formula; symmetry; system; method; result
MgZnO2; Pmn2_1, #31; biaxially strained by -1% in the (001) plane; rigid-ion Morse (force field); "strain energy 1.169 meV/atom; average in-plane stress (tensile positive) -1.620 GPa"
BiPFe2O6; R3m, #160; spins antiparallel between neighbouring (10-11) planes; PBE+U; largest atomic spin magnetic moment 4.151 μB
MgSc2PbO6; Imm2; -; LAK; hole eff. mass (directional harmonic avg.) 1.264 mₑ
RuCo; P3m1, #156; -; revPBE; net magnetic moment μ 0.57 μB per atom